{"formula": "polar orthorhombic (Pca21) ZrO2 with Be on 3.12% of the cation sites and compensating vacancies on 1.56% of the O sites", "case": "(111) film at -2% biaxial strain, one quasi-random Zr31BeO63 cell", "xc": "r2SCAN+rVV10", "mean bond length of O [Å]": 2.101}
{"formula": "ZrO2 in the tetragonal P42/nmc structure with Lu replacing 6.25% of the cations, charge-balanced by vacancies on 1.56% of the O sites", "case": "epitaxial constraint: polar phase (001), biaxial strain 0%, orientation of lowest energy for this phase, 1 SQS, Zr30Lu2O63", "xc": "r2SCAN+rVV10", "mean bond length of O [Å]": 2.156}
{"formula": "Ca:HfO2, monoclinic P21/c, with Ca on 3.12% of cation sites, compensating V_O on 1.56% and uncompensated V_O on 1.56% of O sites", "case": "0 GPa, Hf31CaO62 quasirandom supercell, single configuration", "xc": "r2SCAN+rVV10", "mean bond length of O [Å]": 2.126}